First-principles data

crystal, case, functional, remark, mean length of the stretching bonds [Å]
alpha-cristobalite SiO2 (101) surface carrying 4.9 × 10¹⁴ single silanols/cm², "band of the O-H stretch of hydrogen-bonded OH bonded to Si (one mode per cell) at the reacting site after the step O-H* + Hf(MeCp)2Me(OMe) → O-Hf(MeCp)Me(OMe)* + MeCpH, 1.6 nm² cell", rev-vdW-DF2, the product may have lower forms, 0.999